- ScRh2Si2 in I4/mmm: PET-OMAD-S (machine-learned potential) incompressibility 166 GPa
- NbAu2Zn3 in P4/mmm: GGA-PBEsol incompressibility 150 GPa
- Hg3CdSeSTe2 in Pm: PET-OMat-S (machine-learned potential) incompressibility 39 GPa
- Sc2Ni2Zn in Immm: SevenNet-l3i5 (machine-learned potential) incompressibility 118 GPa